{"formula": "O vacancy near the amorphous La₂O₃/amorphous SiO₂ interface", "case": "6.1 Å into the amorphous La2O3 from interface 1, total charge +2, reaction: H in the O vacancy + H on a nearby anion → the vacancy + H2", "xc": "HSE06", "remark": "one path at one site in one model; the end is hardly a minimum; not checked against measurements", "barrier height for the reverse reaction [eV]": 0.02, "reaction energy ΔE_r (E_FS − E_IS) [eV]": 1.18}
{"formula": "silicon dangling bond backed by two Si and one Ge near the interface of SiO₂ on Si₀.₅Ge₀.₅(001) biaxially strained to Si", "case": "0.8 Å into the Si0.5Ge0.5 from interface 2, total charge +1, reaction: Si-H + H in a bond of the channel → bare Si + H2", "xc": "HISS", "remark": "one path at one site in one model; the H2 is bound to the site; the same calculation in HSE06 missed its lab check", "barrier height for the reverse reaction [eV]": 0.40}